DFT results

Pb2IF3 (P4/nmm) by DFT-r2SCAN → high-frequency relative permittivity 4.54